[RPBE//rev-vdW-DF2] dissociation of adsorbed CHCHCH into adsorbed CHCHC and H on the Hf/N-terminated HfN(100) surface (remark: not checked against measurements; the program warned about an electronic state): reaction energy (each species adsorbed separately) = 0.74 eV
[r2SCAN meta-GGA] WSi₂ (C11b) (211) twin boundary with Al on W sites, one W atom replaced by solute per 0.85 nm² of GB, 1.6 Å from the boundary plane (remark: not checked against measurements): segregation energy from a substitutional site in bulk WSi2 (negative if bound) = -1.54 eV
[r²SCAN+rVV10//rev-vdW-DF2] the reaction Al(N(CH3)2)(CH3)* → Al(CH3)* + N(CH3)2* on Al-terminated Al3Ti(110) (remark: this method puts whole depositions too far uphill): reaction energy (each species adsorbed separately) = 0.25 eV
[PBE0-D3(BJ)//ωB97X-D3(BJ)] the gas-phase dissociative ionization e⁻ + C2HF5 → CF3CHF⁺ + F + 2 e⁻, parent molecule: pentafluoroethane: thermochemical threshold energy at 0 K = 14.58 eV
[r2SCAN meta-GGA] CoSi2 (space group Fm-3m), Ar on Co's site (remark: not checked against measurements): formation energy relative to that of Ar's most stable site (extreme Co-rich limit, where a native defect costs no energy) = 0.00 eV, formation energy relative to that of Ar's most stable site (extreme Si-rich limit, where a native defect costs no energy) = 0.00 eV, formation energy relative to that of Ar's most stable site (chemical potentials midway between their two extremes) = 0.00 eV
[r2SCAN meta-GGA] a-In–Ga–Zn–O with cation ratio In:Ga:Zn = 1:2:1, O atom (bonded to 3 Ga at 1.83 to 2.08 Å), defect-free, melt-quenched sample 2 (remark: such values missed their lab check; a learned potential made the glass): quadrupole coupling C_Q of ¹⁷O = 5.52 MHz, field-gradient asymmetry η = 0.21
[r²SCAN+rVV10] clean (110) facet of Mo, MoCl5 adsorbed on a full inhibitor layer of C6H6 (bound by C6H6 → C6H5* + ½ H2; 2.6 per nm²), 1.54 nm² of surface per supercell (remark: not checked against measurements; the adsorbed precursor is ionized, so this holds only at about one per cell): molecular adsorption energy (negative if bound) = -1.92 eV
[B2GP-PLYP-D3(BJ)//ωB97X-D3(BJ)] dissociative electron attachment to gas-phase SiFCl yielding Cl⁻ and SiF (remark: not checked against measurements): thermochemical threshold energy at 0 K = 1.07 eV
[TASK] near-interfacial V_O in an amorphous Al₂O₃/InGaZnO₄ bilayer, both layers amorphous, site in the amorphous InGaZnO₄ film, 2.5 Å off interface 2, bonds to 1 gallium, 2 indium and 1 zinc (remark: one site in one model; shallow levels aren't counted; a nearby site is lower; a lower state of another sort isn't counted; a lower structure may be missing): stable charge with the Fermi level at the VBM of amorphous InGaZnO4 = 2 e, stable charge with the Fermi level at the CBM of amorphous InGaZnO4 = 0.00 e
[RPBE//rev-vdW-DF2] Ir(EtCp)(cod) adsorbed on Si-terminated IrSi(011) (axes b < a < c), cod: 1,5-cyclooctadiene (remark: the same calculation in rev-vdW-DF2 missed its lab check): adsorption energy (negative if bound) = 0.66 eV, formation energy (against Ir(s), CH4(g) and H2(g)) = 18.35 eV
[RPBE on r²SCAN+rVV10 geometries] one Mn atom on free-standing graphene with a four-atom hole (one C and its three neighbours) whose 6 rim atoms each carry one H (remark: not checked against measurements; assumes that the spin changes freely): barrier to pass through the sheet from where it lands = 0.64 eV
[HSE06 + Boltzmann transport with a constant mean free path] barium antimonide BaSb₂ (space group P2₁/m), r²SCAN meta-GGA geometry, axes labelled c, a, b from longest to shortest (remark: the same calculation in r2SCAN missed its lab check; without dispersion, so weakly bound layers or chains may lie too far apart; its Fermi surface is small, so slight doping could change this greatly; this method found a gap on its coarse mesh, which may be false): ordinary weak-field Hall coefficient at 295 K (negative if electron-like) (averaged over directions) = -1040 ×10⁻¹⁰ m³/C
[r2SCAN meta-GGA] Mn at the coincidence interface of Ru(0001) with N-terminated TiN(111), substituting on the most compressed Ru site, one solute atom per 1.01 nm², matched at 16:13 surface cells, rotated by 13.9°, TiN strained by 0.3% and 0.3% (remark: not checked against measurements; an idealized interface, with no sites tried inside the TiN): segregation energy from a substitutional site in bulk Ru (negative if bound) = -0.93 eV
[r²SCAN-D4//ωB97X-D3(BJ)] gaseous PtOF2, name: difluorooxoplatinum (remark: not checked against measurements): vertical ionization energy = 11.15 eV, adiabatic ionization energy = 10.61 eV, vertical electron affinity = 3.01 eV, adiabatic electron affinity = 3.68 eV, anion vertical detachment energy = 3.87 eV
[DFT (PBEsol)] otherwise H-terminated Si(001)-2×1, band of the antisymmetric Si-H stretch of SiH3 bonded to Ge (2 modes per cell) at the reacting site after the step SiH4(g) → SiH3* + H* (at the two atoms of one dimer (bare Ge and bare Ge)), computational cell 2.4 nm² in area (remark: the product may have lower forms): harmonic wavenumber (intensity-weighted mean) = 2152 cm-1
[HSE06 (partly with r²SCAN force constants) + T-matrix and Boltzmann transport] zinc-blende InAs (space group F-43m), Mg on In's site, charge -1, no free-carrier scattering, 1e20 defects/cm³ (remark: the same calculation in r2SCAN missed its lab check on dopants that give free carriers; the defect's scattering is probably a little low; the change in the bonds probably reaches beyond the atoms calculated): lattice thermal conductivity at 300 K (free paths limited by boundaries to 20 nm) = 3.02 W/(m K), lattice thermal conductivity at 300 K (free paths limited by boundaries to 100 nm) = 6.36 W/(m K), lattice thermal conductivity at 300 K (free paths limited by boundaries to 1000 nm) = 12.8 W/(m K)
[CCSD(T)//ωB97X-D3(BJ)] homogeneous gas reaction in which RhCl(CO)₂ and AlH(CH₃)₂ swap ligands to yield RhH(CO)₂ and Al(CH₃)₂Cl (remark: not checked against measurements; its basis overbinds saddles with such heavy atoms, so the barrier is probably too low): transition-state enthalpy at 298 K (relative to the separated reactants, singlet path, step 2 of 2) = -196.4 kJ/mol
[optB86b-vdW on r²SCAN geometries] Nb (space group Im-3m), dissolved Si (remark: the same calculation in r2SCAN missed its lab check on differences between solutes): equilibrium activation energy of diffusion by vacancies, from its most stable site = 3.20 eV
[RPBE//rev-vdW-DF2] splitting of SiH₂OC(CH₃)(CHC(CH₃)(O))* on Ru(101̄5) into co-product adsorbates acetylacetonate (acac*) and SiH₂*, acac: acetylacetonate (remark: not checked against measurements): reaction energy (each species adsorbed separately) = -0.55 eV
[a collision-limit estimate on ωB97M-V//PBE0-D3(BJ)] gas-phase reaction NHI2 → NI2 + H (remark: not checked against measurements): log10 of an upper bound on the high-pressure rate constant in s⁻¹ (200 °C) = -23.8, log10 of an upper bound on the high-pressure rate constant in s⁻¹ (300 °C) = -16.7, log10 of an upper bound on the high-pressure rate constant in s⁻¹ (400 °C) = -11.8
[transition-state theory on RPBE//r²SCAN+rVV10] clean Si(001)-2×1, with one C atom in the nearest like top site that isn't bonded to the site, reaction GeH4(g) → GeH3* + H* (dissociative adsorption) at the two atoms of one dimer (bare Si and bare Si), 2.36 nm² cell (remark: r2SCAN+rVV10 missed its lab check on barriers): log10 of the rate of crossing the barrier in s⁻¹ (from the gas at 1 Torr, per free site, 400 °C) = 0.5, log10 of the rate of crossing the barrier in s⁻¹ (from the gas at 1 Torr, per free site, 600 °C) = 1.1, log10 of the rate of crossing the barrier in s⁻¹ (from the gas at 1 Torr, per free site, 800 °C) = 1.5, log10 of the rate of crossing the barrier in s⁻¹ (from the gas at 1 Torr, per free site, 1000 °C) = 1.8
[ωB97M-V//ωB97X-D3(BJ)] gaseous Ti(OEt)4, name: tetraethoxotitanium (remark: not checked against measurements): vertical ionization energy = 9.52 eV, adiabatic ionization energy = 8.59 eV, adiabatic electron affinity = 0.57 eV, anion vertical detachment energy = 1.39 eV
[r2SCAN meta-GGA] a-In–Ga–Zn–O with cation ratio In:Ga:Zn = 1:3:2, Ga atom (bonded to 4 O; 3.57 Å from the defect) at interstitial H (charge +1; as a hydroxyl; nearest metals Ga at 2.3 Å, Zn at 2.4 Å, Zn at 2.7 Å, Zn at 2.7 Å and Ga at 3.2 Å) (remark: such values missed their lab check; a learned potential made the glass; the sign means little, as η is near 1): quadrupole coupling C_Q of ⁷¹Ga = 5.6 MHz, field-gradient asymmetry η = 0.94
[r2SCAN meta-GGA] a-In–Ga–Zn–O with cation ratio In:Ga:Zn = 1:3:6, O atom (neighbours Ga at 1.86 Å (which has 4 O), Zn at 1.95 Å (4 O), Zn at 2.00 Å (3 O), Zn at 2.24 Å (4 O); 2.69 Å from the defect) at an O vacancy (charge 0; the missing O was bonded to 4 Zn; nearest metals Zn at 1.6 Å, Zn at 1.7 Å, Zn at 1.8 Å, Zn at 1.9 Å and Zn at 2.7 Å) (remark: not checked against measurements; a learned potential made the glass; with the core hole its sign may differ): initial-state O 1s binding-energy shift (relative to its element's mean in the defect-free film) = 0.04 eV, initial-state O 1s binding-energy shift (relative to the same atom without the defect) = 0.24 eV